Simulation summary

the relaxation of a second structure type (r²SCAN+rVV10) predicts that wurtzite magnesium telluride (type: NiAs) has a computed Kohn–Sham gap of the NiAs-type phase of 1.38 eV.